Calculated properties

crystal & symmetry & theory & result \\
\hline
C$_{11}$H$_{18}$Cl$_{3}$N$_{3}$O$_{3}$ & Pc & r2SCAN+rVV10 & hole mass (along a) 5.3 m_e; hole mass (along b) 33 m_e; hole mass (normal to the ab plane) 38 m_e \\
BaYNiSe$_{3}$ & Cmcm & r2SCAN+rVV10 & mean Bader basin volume (Ba) 26.4 Å³; mean Bader basin volume (Y) 14.7 Å³; mean Bader basin volume (Ni) 14.5 Å³; mean Bader basin volume (Se) 31.9 Å³ \\
GeIr$_{2}$Se$_{5}$ & P2/m & r2SCAN+rVV10 & nearest neighbours (Ge–Se) 2.39 Å; nearest neighbours (Ir–Se) 2.43 Å \\
YPtCrO$_{6}$ & P$\bar{3}$1c & r²SCAN & resistivity times mean free path along worst axis 93.5 ×10⁻¹⁶ Ω m²; spin polarisation of current 100 % \\